Compound & Space group & Functional & Formation energy [eV atom⁻¹] \\
\hline
Na2Au3Si & R-3m & r2SCAN & -0.32 \\
Li3BaC2 & C2/m & PBEsol & 0.05 \\
Mg2Zn3Ga & P6_3/mmc & r2SCAN & -0.14 \\
RhReAs2Te2 & P21 & r2SCAN & -0.34 \\
GeSb2O6 & P312 & r2SCAN+rVV10 & -1.58 \\
CsMg2BiTe & I4mm & r2SCAN+rVV10 & -0.87 \\
RbMgAs & P4/nmm & r2SCAN+rVV10 & -0.84 \\
Sc5Zr5Si6 & Amm2 & r2SCAN & -0.84 \\